Calculated properties

PBE+D3 run on AlGa2P3 [P3m1], Sn_Ga defect (site 2 of 2), 1 in 8 (remark: doubtful: it includes the strain energy of another functional's geometry) finished: substitution energy = 1.74 eV
r²SCAN run on gray tin (Sn), P_Sn defect, 1 in 32 (remark: doubtful) finished: substitution energy = 0.64 eV